DFT results

According to PBEsol, with HSE06's band energies, chalcopyrite-type NaPN2 has an n-type weighted mobility μ_n(m_d*/m_0)^(3/2) of 38 cm² V⁻¹ s⁻¹ and an electron mobility along the c axis of a tetragonal, trigonal or hexagonal crystal of 45 cm² V⁻¹ s⁻¹.